DFT results

1. surface reaction Si2H6* → SiH3SiH2* + H* over CoSi(100) (Co/Si termination) at an iPr-amd coverage of 1.3 per nm², 1.56 nm² cell, iPr-amd: N,N'-diisopropylacetamidinate: RPBE//rev-vdW-DF2 reverse barrier referenced to the products adsorbed separately 1.02 eV, transition-state energy relative to the gas-phase reactant -0.30 eV